Li3In (R-3m); PBE; E_f -0.3 eV/atom